First-principles data

According to r²SCAN, Pd4Zn3In2 [C2/m] has an average QTAIM charge of Pd of -0.56 e, an average QTAIM charge of Zn of 0.33 e and an average QTAIM charge of In of 0.62 e. At the r²SCAN+rVV10 level, VCsH2Cl8 [C2/m, monoclinic] shows a Vzz(Cs) of 6.42 ×10²¹ V/m², an electric field gradient asymmetry η at the cesium nucleus of 0.64, an absolute value of eQV_zz/h at the cesium nucleus of 0.533 MHz, a max. NQR freq. (Cs) of 0.109 MHz, a Vzz(V) of -0.65 ×10²¹ V/m² and an electric field gradient asymmetry η at the vanadium nucleus of 0.83. According to r²SCAN, YMg2Zn10 [Fmmm] has a D(EF) of 0.22 per eV per atom. According to r²SCAN, CrMo2B2 [Immm, orthorhombic] has a saturation magnetization of 0.031 T and a degree of spin polarisation at the Fermi energy of -1 %.